(10-1)-oriented Y3ScS6 surface [P21/m, monoclinic]; r2SCAN+rVV10; γ_surf 0.94 J m-2